Formula & Symmetry & System & Method & Computed E_gap [eV] & experiment \\
\hline
cubic BiP (bismuth phosphide) & F-43m & - & HSE06 hybrid DFT & 0.0 & - \\
rhombohedral ordered NiGe0.25Si0.75 & R3 & (0001)-plane biaxial strain: +2.4%, cell clamped out of plane & DFT-LDA & 0.0 & - \\
tetragonal HfSiO4 & I-4m2 & ε_biax = -0.75% in the (001) plane & GW (G₀W₀@PBE) & 6.2 & unstrained HfSiO4 (amorphous): band gap = 6.0 eV \\
hexagonal ordered Sc0.5In0.5N & P-6m2 & uniaxially strained by +3.6% along [0001] & r²SCANh & 1.5 & - \\